Simulation summary

With HSE06 on r2SCAN geometries, we obtain for an In atom (bonded to 6 O at 2.06 to 2.36 Å) in amorphous indium gallium zinc oxide with an atomic ratio of In:Ga:Zn = 2:2:1 (melt-quench model no. 7, without defects) (remark: such values missed their lab check, which had only other elements; a learned potential made the glass; the sign means little, as η is near 1) a nuclear quadrupole interaction constant C_Q(¹¹⁵In) of -297 MHz. With LAK on r2SCAN geometries, we obtain for an In atom (with a share of the trapped electrons; neighbours O at 2.13, 2.13 and 2.26 Å; nearest metal In at 2.81 Å; 1.49 Å from the defect) at an O vacancy (charge 0; the missing O was bonded to 3 In; nearest metals In at 1.5 Å, In at 2.1 Å, In at 2.5 Å, Zn at 2.8 Å and Zn at 3.3 Å) in amorphous indium gallium zinc oxide with an atomic ratio of In:Ga:Zn = 4:2:3 (remark: such values missed their lab check, which had only other elements; a learned potential made the glass) a nuclear quadrupole interaction constant C_Q(¹¹⁵In) of 273 MHz and an EFG tensor asymmetry of 0.35. Calculations on an In atom (bonded to 5 O at 2.08 to 2.21 Å) in amorphous InGaZnO4 quenched at 3 K/ps (melt-quench model no. 7, without defects) with LAK on r2SCAN geometries (remark: such values missed their lab check, which had only other elements; a learned potential made the glass) yield a nuclear quadrupole interaction constant C_Q(¹¹⁵In) of -138 MHz. With r2SCAN, we obtain for an In atom (bonded to 4 O and 1 H; to 5 O without the defect; 2.11 Å from the defect) at an O vacancy holding two H (charge +2; as one H on metal and a hydroxyl; the missing O was bonded to 1 In and 3 Zn; nearest metals Zn at 1.9 Å, Zn at 2.2 Å, In at 2.3 Å, Zn at 2.8 Å and Zn at 3.1 Å) in a-In-Zn-O (cation ratio In:Zn = 1:5) (remark: such values missed their lab check, which had only other elements; a learned potential made the glass) a nuclear quadrupole interaction constant C_Q(¹¹⁵In) of 203 MHz and an EFG tensor asymmetry of 0.40. Calculations on an In atom (bonded to 6 O; 3.50 Å from the defect) at an O vacancy holding two H (charge +2; as one H on metal and a hydroxyl; the missing O was bonded to 1 In and 2 Ga; nearest metals Ga at 1.8 Å, Ga at 1.9 Å, In at 2.4 Å, Ga at 3.4 Å and In at 3.8 Å) in a-In-Ga-O (cation ratio In:Ga = 1:1) with HSE06 on r2SCAN geometries (remark: such values missed their lab check, which had only other elements; a learned potential made the glass) yield a nuclear quadrupole interaction constant C_Q(¹¹⁵In) of 171 MHz. Calculations on an In atom (bonded to 6 O at 2.13 to 2.47 Å) in amorphous indium gallium zinc oxide with an atomic ratio of In:Ga:Zn = 5:1:3 (melt-quench model no. 4, without defects) with HSE06 on r2SCAN geometries (remark: such values missed their lab check, which had only other elements; a learned potential made the glass) yield a nuclear quadrupole interaction constant C_Q(¹¹⁵In) of 241 MHz. With LAK on r2SCAN geometries, we obtain for an In atom (bonded to 5 O at 2.08 to 2.24 Å) in amorphous indium gallium zinc oxide with an atomic ratio of In:Ga:Zn = 5:1:6 (melt-quench model no. 1, without defects) (remark: such values missed their lab check, which had only other elements; a learned potential made the glass) a nuclear quadrupole interaction constant C_Q(¹¹⁵In) of -158 MHz. Calculations on an In atom (bonded to 5 O at 2.07 to 2.26 Å) in a-In-Zn-O (cation ratio In:Zn = 5:1) (melt-quench model no. 1, without defects) with LAK on r2SCAN geometries (remark: such values missed their lab check, which had only other elements; a learned potential made the glass) yield a nuclear quadrupole interaction constant C_Q(¹¹⁵In) of -153 MHz. With r2SCAN with semicore states, we obtain for an In atom (bonded to 6 O at 2.14 to 2.41 Å) in amorphous In2O3 (melt-quench model no. 4, without defects) (remark: such values missed their lab check, which had only other elements; a learned potential made the glass) a nuclear quadrupole interaction constant C_Q(¹¹⁵In) of 167 MHz. Calculations on an In atom (bonded to 5 O and 1 H; to 5 O without the defect; 2.17 Å from the defect) at an O vacancy holding one H (charge +1; as H on metal; the missing O was bonded to 4 In; nearest metals In at 2.2 Å, In at 2.2 Å, In at 2.3 Å, In at 2.3 Å and In at 3.4 Å) in amorphous In-Ga-Zn oxide (In:Ga:Zn = 10:1:1) with r2SCAN (remark: such values missed their lab check, which had only other elements; a learned potential made the glass) yield a nuclear quadrupole interaction constant C_Q(¹¹⁵In) of 233 MHz and an EFG tensor asymmetry of 0.71. Calculations on an In atom (neighbours O at 2.08, 2.09, 2.12, 2.17 and 2.22 Å; nearest metal Zn at 3.02 Å; 2.47 Å from the defect) at an O vacancy (charge +2; the missing O was bonded to 2 In and 2 Ga; nearest metals In at 2.2 Å, In at 2.5 Å, Ga at 2.5 Å, Ga at 2.6 Å and In at 3.0 Å) in amorphous indium gallium zinc oxide with an atomic ratio of In:Ga:Zn = 2:1:1 with LAK on r2SCAN geometries (remark: such values missed their lab check, which had only other elements; a learned potential made the glass; includes a lasting rearrangement of the glass) yield a nuclear quadrupole interaction constant C_Q(¹¹⁵In) of -163 MHz and an EFG tensor asymmetry of 0.15. Calculations on an In atom (bonded to 5 O; 3.75 Å from the defect) at an O vacancy holding one H (charge -1; as H on metal; the missing O was bonded to 4 Zn; nearest metals Zn at 1.5 Å, Zn at 1.7 Å, In at 2.1 Å, Zn at 2.7 Å and Zn at 3.3 Å) in amorphous indium gallium zinc oxide with an atomic ratio of In:Ga:Zn = 1:1:4 with HSE06 on r2SCAN geometries (remark: such values missed their lab check, which had only other elements; a learned potential made the glass; it may ionize in a larger cell; metals trap two of the electrons, and in HSE06 such forms are almost never as stable as charge +1) yield a nuclear quadrupole interaction constant C_Q(¹¹⁵In) of 208 MHz.